Relaxed structures from a DFT study of interstitial O at the coincidence interface of C54 TiSi2(001) with bcc Ta(110)

They can include metastable forms and reference structures, such as a clean host or a free molecule. Learned potentials proposed many of the starting structures, and made any amorphous part.

A periodic cell (OSi72Ta60Ti36), relaxed in r2SCAN with the first 33 atoms held:
169
Lattice="7.1153 4.1324 0 -7.2 12.3972 0 -0.6965 -0.1469 22.2986" pbc="T T T"
Ta 2.035 4.507 18.835
Ta 0.564 1.54 19.219
Ta -2.115 6.433 19.221
Ta 0.659 7.025 19.24
Ta 3.507 7.469 19.218
Ta -0.79 9.544 19.167
Ta -2.353 11.867 19.162
Ta -3.794 14.383 19.241
Ta -1.022 14.981 19.207
Ta -0.773 4.052 19.287
Ta 4.842 4.965 19.277
Ta -3.633 8.828 19.296
Ta 0.491 12.584 19.294
Ta 2.095 10.055 19.424
Ta -5.242 11.346 19.424
Si 4.44 3.232 21.324
Si -0.367 5.791 21.334
Si -2.848 10.268 21.32
Si -0.292 11.151 21.319
Si 2.057 1.671 21.457
Si -0.278 2.968 21.527
Ti 2.036 4.512 21.451
Si 4.355 6.055 21.519
Si -3.042 7.256 21.472
Si 2.013 7.353 21.452
Si -0.079 14.169 21.454
Ti -0.282 0.277 21.595
Ti -2.762 4.611 21.595
Ti -0.439 8.493 21.567
Ti -2.695 12.928 21.564
Ti -5.122 8.642 21.68
Si 1.973 9.988 21.915
Si -5.097 11.433 21.916
Si 3.993 4.01 1.292
Si 1.501 5.338 1.287
Ti -0.846 6.724 1.325
Si -0.786 12.289 1.348
Ti -0.859 15.031 1.308
Ti 1.589 2.587 1.385
Si -0.761 3.979 1.373
Si 6.254 5.378 1.367
Ti 3.902 6.766 1.388
Si 1.546 8.135 1.367
Si -0.913 9.465 1.367
Si -3.258 13.62 1.377
Si -3.192 8.139 1.483
Si 3.918 9.479 1.518
Ti -3.144 10.856 1.525
Ti 1.442 10.897 1.518
Si -5.623 12.283 1.514
Si 1.48 13.614 1.469
Ti -0.815 2.616 3.535
Ti 3.956 2.634 3.503
Si 1.61 4.022 3.477
Si 6.365 4.008 3.493
Si -0.87 5.35 3.518
Si 3.892 5.339 3.482
Ti 1.552 6.725 3.473
Si -0.803 8.146 3.504
Ti -0.827 10.89 3.525
Si -0.868 13.639 3.482
Si 1.55 1.255 3.572
Ti -3.187 6.739 3.61
Si 3.964 8.127 3.583
Si 1.519 9.45 3.563
Si -3.219 9.475 3.636
Ti -5.569 10.877 3.592
Si -3.177 12.302 3.568
Si 1.59 12.283 3.593
Si 2.726 3.306 5.639
Ti 0.382 4.66 5.614
Ti 5.131 4.712 5.616
Si 2.776 6.086 5.615
Si 0.355 7.455 5.584
Si -6.82 11.607 5.644
Si -2.014 14.307 5.606
Si 0.418 1.97 5.679
Si -2.043 3.304 5.714
Si -4.399 7.454 5.7
Ti 2.744 8.822 5.71
Si -4.338 10.227 5.72
Si 0.409 10.247 5.651
Si -2.048 11.559 5.699
Ti -4.408 12.957 5.67
Ti 0.352 12.975 5.653
Si -1.936 6.061 5.782
Ti -1.976 8.803 5.755
Si 5.219 3.266 7.645
Si 0.323 6.105 7.584
Ti 0.44 8.878 7.745
Si 0.388 14.382 7.716
Ti 0.41 0.581 7.811
Si 2.819 1.967 7.775
Ti 2.597 4.719 7.78
Si 5.115 6.059 7.794
Si 2.63 7.35 7.824
Ti -4.235 8.82 7.835
Si 2.8 10.285 7.805
Si -4.366 11.598 7.839
Si 0.389 11.611 7.805
Ti -1.987 12.988 7.848
Si 0.249 3.303 7.858
Si -1.854 10.248 7.882
Ti -2.089 4.669 8.009
Si -1.914 7.367 8.023
Si 4.051 3.92 9.556
Si -5.536 9.755 9.704
Ti 0.66 7.037 9.816
Si 2.739 8.812 9.816
Ti 1.527 2.41 9.871
Ti 1.593 11.079 9.94
Si -5.586 12.227 9.949
Ti -0.831 15.013 9.871
Ti 3.886 6.563 9.962
Ti -2.982 11.113 9.973
Si -0.96 1.089 10.084
Si -0.563 9.438 10.092
Si -0.584 12.402 10.076
Si -3.203 13.829 10.059
Si -0.822 3.898 10.232
Si -1.868 6.251 10.29
Si 1.924 4.815 10.446
Si -3.504 8.58 10.383
Ta 4.139 3.559 12.057
Ta 1.327 8.586 12.14
Ta 0.994 13.488 12.142
Ta -2.899 4.806 12.169
Ta -0.101 5.551 12.248
Ta -1.493 7.974 12.205
Ta -0.307 10.893 12.248
Ta -4.475 13.073 12.185
Ta -1.462 2.398 12.289
Ta -7.193 12.257 12.267
Ta -1.757 13.363 12.273
Ta 1.289 3.124 12.416
Ta -4.348 7.201 12.401
Ta 2.74 6.13 12.457
Ta -3.272 10.287 12.494
O -5.255 11.168 12.57
Ta 0.582 1.423 14.621
Ta -0.798 3.97 14.604
Ta 2.053 4.52 14.612
Ta 4.881 5.032 14.552
Ta -2.229 6.411 14.581
Ta 0.603 7.03 14.57
Ta 3.51 7.596 14.622
Ta -0.907 9.439 14.611
Ta 1.955 9.969 14.648
Ta 0.468 12.399 14.643
Ta -3.772 14.42 14.561
Ta -0.967 14.894 14.609
Ta -3.769 8.821 14.695
Ta -5.247 11.312 14.655
Ta -2.387 11.913 14.655
Ta -1.513 2.429 16.917
Ta 1.289 2.927 16.856
Ta 4.172 3.518 16.866
Ta -2.924 4.927 16.91
Ta -0.11 5.501 16.882
Ta 2.79 6.082 16.852
Ta -1.538 7.935 16.892
Ta 1.325 8.542 16.921
Ta -3.075 10.394 16.934
Ta -0.168 10.972 16.927
Ta -7.318 12.318 16.901
Ta -1.651 13.44 16.897
Ta -4.433 7.359 16.993
Ta -5.893 9.835 16.991
Ta -4.499 12.847 16.951

A slab (OSi72Ta60Ti36), relaxed in r2SCAN with the first 33 atoms held:
169
Lattice="7.1153 4.1324 0 -7.2 12.3972 0 0 0 33.49" pbc="T T F"
Ta 2.035 4.507 12.971
Ta -0.79 9.544 13.303
Ta -2.353 11.867 13.297
Ta -1.022 14.981 13.343
Ta 0.564 1.54 13.354
Ta 3.406 1.986 13.377
Ta -0.773 4.052 13.422
Ta 4.842 4.965 13.412
Ta -2.115 6.433 13.356
Ta 0.659 7.025 13.376
Ta 3.507 7.469 13.354
Ta -3.633 8.828 13.431
Ta 0.491 12.584 13.43
Ta 2.095 10.055 13.56
Ta -5.242 11.346 13.56
Si 4.44 3.232 15.46
Si -0.367 5.791 15.47
Si -2.848 10.268 15.456
Si -0.292 11.151 15.455
Si 2.057 1.671 15.593
Ti 2.036 4.512 15.587
Si -3.042 7.256 15.608
Si 2.013 7.353 15.588
Si -0.079 14.169 15.589
Si -0.278 2.968 15.663
Ti 6.833 4.409 15.73
Si 4.355 6.055 15.655
Ti -0.439 8.493 15.702
Ti 4.353 8.743 15.731
Ti -2.695 12.928 15.699
Ti 1.993 12.774 15.815
Si 1.973 9.988 16.05
Si -5.097 11.433 16.051
O -5.876 11.689 5.428
Ta 6.781 4.148 6.417
Ta 1.239 2.988 6.515
Ta 4.02 3.483 6.468
Ta -0.11 5.515 6.519
Ta 2.718 6.053 6.499
Ta 5.504 6.667 6.481
Ta -1.531 7.949 6.537
Ta 1.31 8.53 6.542
Ta 4.137 9.117 6.529
Ta -0.073 11.015 6.546
Ta 2.744 11.555 6.526
Ta -4.554 12.841 6.452
Ta -1.603 13.44 6.547
Ta 1.263 14.079 6.488
Ta -2.857 10.389 6.58
Ta 0.571 1.447 8.685
Ta 3.429 2 8.702
Ta -0.83 3.972 8.715
Ta 2.018 4.504 8.687
Ta 4.858 5.043 8.66
Ta 0.608 7.011 8.739
Ta 3.453 7.559 8.729
Ta -2.294 11.941 8.748
Ta -0.917 14.976 8.708
Ta -2.235 6.454 8.769
Ta -3.692 8.918 8.768
Ta -0.818 9.486 8.757
Ta 2.034 10.048 8.78
Ta -5.164 11.379 8.774
Ta 0.567 12.507 8.774
Ta 1.277 2.91 10.988
Ta 4.159 3.514 11.004
Ta 6.99 4.074 11.027
Ta -0.098 5.484 11.023
Ta 2.791 6.083 10.996
Ta 5.589 6.567 11.043
Ta -1.607 13.468 11.032
Ta -1.526 7.946 11.056
Ta 1.334 8.56 11.075
Ta 4.183 9.069 11.052
Ta -3.005 10.418 11.067
Ta -0.113 11.004 11.074
Ta 2.711 11.538 11.113
Ta -4.474 12.853 11.065
Ta 1.269 14.019 11.107
Si 3.285 3.852 17.742
Si 0.791 5.179 17.743
Ti 0.88 2.434 17.833
Si -1.466 3.817 17.815
Si 5.543 5.213 17.807
Ti -1.559 6.552 17.763
Ti 3.196 6.596 17.83
Si 0.838 7.954 17.815
Si -1.629 9.284 17.808
Si -1.504 12.128 17.796
Si -3.969 13.463 17.815
Ti -1.57 14.868 17.752
Si -3.9 7.97 17.906
Si -6.333 12.124 17.946
Si 0.768 13.449 17.896
Si 3.203 9.301 17.95
Ti -3.856 10.693 17.954
Ti 0.724 10.724 17.951
Si 5.644 3.849 19.942
Si 3.172 5.168 19.947
Si -1.502 7.951 19.948
Si -1.617 13.471 19.932
Si 0.833 1.084 20.007
Ti 3.228 2.47 19.956
Si 0.889 3.865 19.956
Si -1.583 5.171 19.96
Ti 0.839 6.558 19.962
Ti 5.586 6.581 19.977
Si 3.246 7.952 20.019
Si -3.962 9.303 20.042
Si 0.79 9.275 20
Ti -1.562 10.709 19.968
Ti 3.195 10.705 20.023
Si -3.914 12.138 20.004
Si 0.838 12.113 20.022
Ti 0.81 14.841 20.015
Si -0.3 1.787 22.099
Si 2.004 3.153 22.115
Ti -0.341 4.525 22.121
Ti 4.418 4.516 22.09
Si -2.67 5.899 22.139
Si 2.074 5.907 22.129
Si -0.388 7.233 22.125
Si 4.368 7.247 22.142
Ti -2.723 8.623 22.13
Ti 2.007 8.632 22.133
Si -5.083 10.038 22.13
Si -0.346 10.018 22.102
Si -2.793 11.384 22.106
Si 1.958 11.402 22.102
Ti -5.151 12.782 22.118
Ti -0.397 12.786 22.095
Si -2.742 14.175 22.084
Si -0.446 15.509 22.087
Si -0.324 3.123 24.247
Si 4.372 3.111 24.221
Ti 6.818 4.483 24.204
Si -2.929 7.253 24.248
Si 2.055 10.091 24.223
Si -0.39 11.396 24.216
Ti -2.755 12.787 24.245
Ti 1.995 12.781 24.245
Si -0.329 14.168 24.23
Si 2.082 1.778 24.251
Ti 2.024 4.542 24.343
Si -0.265 5.913 24.261
Si 4.47 5.871 24.253
Si 1.999 7.249 24.293
Ti 4.362 8.621 24.344
Ti -0.291 8.675 24.261
Si -2.698 10.008 24.278
Si -5.158 11.384 24.274
Si -1.834 6.252 26.088
Si -1.456 3.494 26.349
Si 2.457 8.847 26.267
Si -1.453 12.042 26.311
Ti -1.603 14.762 26.338
Ti 0.821 2.341 26.404
Si 3.309 3.682 26.447
Si 5.621 5.031 26.373
Ti 3.285 6.414 26.407
Ti 0.501 7.134 26.401
Si -1.586 9.447 26.422
Ti -3.9 10.703 26.391
Ti 0.792 10.737 26.374
Si -6.342 12.017 26.384
Si -4.055 13.465 26.356
Si 0.786 13.491 26.41
Si -4.22 8.124 26.623
Si 1.32 4.761 27.004

A slab (OSi72Ta60Ti36), relaxed in r2SCAN with the first 33 atoms held:
169
Lattice="7.1153 4.1324 0 -7.2 12.3972 0 0 0 33.49" pbc="T T F"
Ta 2.035 4.507 12.971
Ta -0.79 9.544 13.303
Ta -2.353 11.867 13.297
Ta -1.022 14.981 13.343
Ta 0.564 1.54 13.354
Ta 3.406 1.986 13.377
Ta -0.773 4.052 13.422
Ta 4.842 4.965 13.412
Ta -2.115 6.433 13.356
Ta 0.659 7.025 13.376
Ta 3.507 7.469 13.354
Ta -3.633 8.828 13.431
Ta 0.491 12.584 13.43
Ta 2.095 10.055 13.56
Ta -5.242 11.346 13.56
Si 4.44 3.232 15.46
Si -0.367 5.791 15.47
Si -2.848 10.268 15.456
Si -0.292 11.151 15.455
Si 2.057 1.671 15.593
Ti 2.036 4.512 15.587
Si -3.042 7.256 15.608
Si 2.013 7.353 15.588
Si -0.079 14.169 15.589
Si -0.278 2.968 15.663
Ti 6.833 4.409 15.73
Si 4.355 6.055 15.655
Ti -0.439 8.493 15.702
Ti 4.353 8.743 15.731
Ti -2.695 12.928 15.699
Ti 1.993 12.774 15.815
Si 1.973 9.988 16.05
Si -5.097 11.433 16.051
Ta 1.314 2.972 6.508
Ta 4.163 3.527 6.511
Ta -0.099 5.486 6.513
Ta 2.75 6.041 6.508
Ta 5.59 6.573 6.518
Ta -1.557 7.955 6.532
Ta 1.312 8.522 6.531
Ta 4.16 9.089 6.517
Ta -2.995 10.424 6.543
Ta -0.142 10.983 6.543
Ta 2.704 11.54 6.54
Ta -4.448 12.887 6.529
Ta -1.579 13.453 6.53
Ta 1.275 14.002 6.538
Ta -0.18 16.454 6.515
Ta 0.605 1.456 8.72
Ta -0.818 3.963 8.709
Ta 2.033 4.507 8.686
Ta 4.882 5.051 8.707
Ta -2.239 6.445 8.746
Ta 0.606 7.007 8.72
Ta 3.459 7.557 8.721
Ta -0.834 9.474 8.749
Ta -2.303 11.934 8.747
Ta -3.742 14.402 8.717
Ta -0.898 14.964 8.742
Ta -3.698 8.911 8.771
Ta 2.022 10.036 8.767
Ta -5.159 11.373 8.764
Ta 0.561 12.497 8.77
Ta 1.278 2.922 10.995
Ta 4.162 3.523 11.012
Ta 6.998 4.079 11.043
Ta -0.098 5.489 11.017
Ta 2.787 6.09 10.993
Ta 5.591 6.574 11.049
Ta -1.533 7.944 11.043
Ta 4.183 9.068 11.049
Ta -1.605 13.463 11.036
Ta 1.333 8.558 11.07
Ta -3.012 10.414 11.061
Ta -0.126 10.994 11.062
Ta 2.705 11.528 11.111
Ta -4.469 12.851 11.068
Ta 1.272 14.013 11.108
Si 3.286 3.851 17.744
Si 0.789 5.174 17.744
Ti 0.88 2.433 17.836
Si -1.466 3.813 17.816
Si 5.542 5.212 17.811
Ti -1.559 6.55 17.762
Ti 3.195 6.593 17.83
Si 0.838 7.952 17.813
Si -1.628 9.286 17.805
Si -1.503 12.132 17.798
Si -3.967 13.467 17.817
Ti -1.568 14.87 17.752
Si -3.9 7.971 17.903
Si 3.203 9.298 17.949
Ti 0.724 10.724 17.949
Si -6.33 12.127 17.948
Si 0.769 13.452 17.896
Ti -3.854 10.697 17.955
Si 5.648 3.849 19.947
Si -1.501 7.949 19.942
Si -1.618 13.475 19.934
Si 0.834 1.082 20.018
Ti 3.229 2.472 19.963
Si 0.894 3.862 19.964
Si -1.581 5.167 19.958
Si 3.173 5.166 19.95
Ti 0.84 6.555 19.96
Ti 5.591 6.578 19.983
Si 3.244 7.949 20.017
Si -3.962 9.304 20.036
Si 0.789 9.275 19.997
Ti -1.563 10.71 19.964
Ti 3.193 10.705 20.017
Si -3.916 12.142 20.008
Si 0.835 12.116 20.019
Ti 0.808 14.844 20.017
Si -0.294 1.785 22.118
Si 2.003 3.14 22.133
Ti -0.345 4.521 22.127
Ti 4.416 4.515 22.097
Si -2.673 5.894 22.126
Si 2.065 5.895 22.132
Si -0.391 7.227 22.115
Si 4.364 7.248 22.135
Ti -2.721 8.621 22.117
Ti 2.002 8.626 22.129
Si -5.078 10.038 22.12
Si -0.345 10.022 22.093
Si -2.786 11.384 22.104
Si 1.959 11.406 22.094
Ti -5.139 12.791 22.137
Ti -0.394 12.792 22.098
Si -2.735 14.19 22.084
Si -0.437 15.522 22.102
Si 4.391 3.128 24.232
Ti 6.842 4.489 24.248
Si 4.44 5.884 24.247
Si -2.932 7.25 24.224
Ti -0.284 8.673 24.237
Si 2.046 10.093 24.217
Si -0.391 11.401 24.222
Ti -2.725 12.789 24.22
Ti 2.007 12.779 24.235
Si -0.304 14.172 24.224
Si 2.099 1.774 24.305
Si -0.354 3.129 24.258
Si -0.285 5.913 24.263
Si 1.987 7.238 24.287
Ti 4.341 8.63 24.331
Si -2.67 10.002 24.265
Si -5.125 11.377 24.278
Ti 2.005 4.521 24.36
Si -1.876 6.275 26.098
Si 2.429 8.856 26.25
Si 5.515 5.095 26.34
Si -1.474 12.038 26.308
Ti -1.547 14.808 26.319
Ti 0.738 2.316 26.395
Si -1.492 3.535 26.357
Ti 3.247 6.44 26.412
Ti 0.474 7.132 26.39
Si -1.564 9.368 26.39
Ti -3.859 10.639 26.395
Ti 0.78 10.76 26.389
Si -6.234 11.951 26.425
Si -4.062 13.247 26.363
Si 0.827 13.505 26.404
Si 3.369 3.832 26.468
Si -4.133 8.036 26.552
Si 1.286 4.745 27.005
O 3.706 2.278 27.238

A slab (OSi72Ta60Ti36), relaxed in r2SCAN with the first 33 atoms held:
169
Lattice="7.1153 4.1324 0 -7.2 12.3972 0 0 0 33.49" pbc="T T F"
Ta 2.035 4.507 12.971
Ta -0.79 9.544 13.303
Ta -2.353 11.867 13.297
Ta -1.022 14.981 13.343
Ta 0.564 1.54 13.354
Ta 3.406 1.986 13.377
Ta -0.773 4.052 13.422
Ta 4.842 4.965 13.412
Ta -2.115 6.433 13.356
Ta 0.659 7.025 13.376
Ta 3.507 7.469 13.354
Ta -3.633 8.828 13.431
Ta 0.491 12.584 13.43
Ta 2.095 10.055 13.56
Ta -5.242 11.346 13.56
Si 4.44 3.232 15.46
Si -0.367 5.791 15.47
Si -2.848 10.268 15.456
Si -0.292 11.151 15.455
Si 2.057 1.671 15.593
Ti 2.036 4.512 15.587
Si -3.042 7.256 15.608
Si 2.013 7.353 15.588
Si -0.079 14.169 15.589
Si -0.278 2.968 15.663
Ti 6.833 4.409 15.73
Si 4.355 6.055 15.655
Ti -0.439 8.493 15.702
Ti 4.353 8.743 15.731
Ti -2.695 12.928 15.699
Ti 1.993 12.774 15.815
Si 1.973 9.988 16.05
Si -5.097 11.433 16.051
Ta 1.314 2.972 6.507
Ta 4.163 3.527 6.511
Ta -0.099 5.486 6.513
Ta 2.75 6.041 6.508
Ta 5.59 6.573 6.518
Ta -1.557 7.955 6.532
Ta 1.311 8.522 6.531
Ta 4.16 9.089 6.517
Ta -2.995 10.424 6.543
Ta -0.142 10.983 6.543
Ta 2.704 11.54 6.54
Ta -4.448 12.887 6.529
Ta -1.579 13.453 6.53
Ta 1.275 14.002 6.538
Ta -0.18 16.454 6.515
Ta 0.605 1.457 8.72
Ta -0.818 3.963 8.709
Ta 2.032 4.507 8.686
Ta 4.882 5.051 8.707
Ta -2.239 6.445 8.746
Ta 0.606 7.007 8.72
Ta 3.459 7.557 8.721
Ta -0.834 9.474 8.749
Ta -2.303 11.934 8.747
Ta -3.742 14.402 8.717
Ta -0.898 14.964 8.742
Ta -3.698 8.911 8.771
Ta 2.022 10.036 8.766
Ta -5.159 11.373 8.764
Ta 0.56 12.497 8.77
Ta 1.278 2.923 10.995
Ta 4.162 3.523 11.012
Ta 6.998 4.079 11.043
Ta -0.098 5.489 11.016
Ta 2.787 6.09 10.993
Ta 5.591 6.574 11.049
Ta -1.533 7.944 11.042
Ta 4.183 9.069 11.049
Ta -1.605 13.463 11.036
Ta 1.332 8.558 11.07
Ta -3.012 10.414 11.061
Ta -0.126 10.993 11.062
Ta 2.705 11.528 11.111
Ta -4.469 12.851 11.068
Ta 1.272 14.013 11.108
Si 3.285 3.853 17.743
Si 0.79 5.176 17.74
Ti 0.879 2.434 17.835
Si -1.466 3.812 17.818
Si 5.54 5.212 17.814
Ti -1.558 6.55 17.763
Ti 3.195 6.595 17.83
Si 0.839 7.954 17.809
Si -1.629 9.285 17.802
Si -1.501 12.13 17.793
Si -3.969 13.465 17.813
Ti -1.57 14.87 17.756
Si -3.9 7.97 17.903
Si 3.203 9.3 17.95
Ti 0.726 10.726 17.948
Si -6.332 12.124 17.948
Si 0.769 13.451 17.898
Ti -3.854 10.694 17.952
Si -1.5 7.949 19.942
Si -1.618 13.471 19.937
Si 0.827 1.087 20.011
Ti 3.227 2.469 19.955
Si 5.641 3.849 19.952
Si 0.886 3.867 19.962
Si -1.577 5.165 19.962
Si 3.17 5.169 19.953
Ti 0.841 6.557 19.951
Ti 5.586 6.58 19.99
Si 3.248 7.951 20.019
Si -3.964 9.304 20.033
Si 0.794 9.274 19.991
Ti -1.563 10.71 19.958
Ti 3.196 10.705 20.02
Si -3.913 12.139 19.998
Si 0.839 12.111 20.023
Ti 0.804 14.843 20.021
Si -0.3 1.773 22.122
Si 2 3.139 22.104
Ti -0.343 4.526 22.142
Ti 4.409 4.521 22.104
Si -2.662 5.895 22.13
Si 2.065 5.926 22.125
Si -0.385 7.219 22.108
Ti -2.718 8.632 22.113
Ti 2.007 8.635 22.13
Si -5.08 10.034 22.119
Si -0.346 10.02 22.076
Si -2.786 11.389 22.103
Si 1.964 11.396 22.102
Ti -5.146 12.779 22.11
Ti -0.393 12.792 22.101
Si -2.738 14.184 22.086
Si -0.446 15.517 22.109
Si 4.363 7.264 22.152
Si 2.098 1.763 24.23
Si 4.362 3.115 24.244
Si -2.961 7.26 24.188
Ti -0.329 8.665 24.209
Si 2.037 10.066 24.238
Si -5.119 11.371 24.246
Si -0.389 11.381 24.216
Ti -2.736 12.794 24.244
Ti 1.986 12.783 24.235
Si -0.328 14.167 24.243
Si -0.349 3.114 24.27
Ti 2.003 4.516 24.308
Ti 6.819 4.472 24.254
Si -0.255 5.93 24.305
Si 4.42 5.893 24.253
Si 1.993 7.286 24.306
Si -2.674 10.008 24.272
Ti 4.398 8.656 24.374
Si -1.864 6.444 26.088
Si 2.574 8.927 26.32
Si -1.453 12.027 26.304
Ti -1.581 14.812 26.346
Ti 0.842 2.304 26.354
Si -1.491 3.446 26.39
Si 5.491 5.088 26.359
Ti 3.229 6.439 26.427
Ti 0.466 7.399 26.42
Si -1.542 9.341 26.447
Ti -3.859 10.669 26.38
Ti 0.804 10.745 26.396
Si -6.174 11.981 26.357
Si -4.044 13.465 26.361
Si 0.793 13.478 26.405
Si 3.246 3.753 26.463
Si -4.136 8.078 26.547
Si 1.152 4.895 26.787
O -0.14 3.876 27.416
